Calculated properties

| formula | symmetry | case | functional | remark | result |
|---|---|---|---|---|---|
| SMoO6 | P4212 | - | HSE06 | - | calculated direct gap E_g,dir 1.130 eV |
| Zn2SnGeO6 | R3 | at 16 GPa | r²SCAN | - | calculated band gap E_g 2.76 eV |
| PbSiN2 | P3m1 | +0.5% biaxial strain in the (0001) plane | PBE+rVV10L | doubtful | conduction-band effective mass 0.59 mₑ |
| Ga5AlN6 | Cm | - | GFN1-xTB (tight binding) | - | V/N 12.9 Å^3/atom |